{"formula": "orthorhombic ZrTiCu2", "sg": "Amm2", "case": "(100) plane strained biaxially by -0.8%", "xc": "EAM (force field)", "remark": "doubtful: it relaxed to a cell whose proportions differ from the given one's by over 8%", "energy relative to the unstrained cell [meV/atom]": 1.144, "mean in-plane stress, positive in tension [GPa]": -1.548}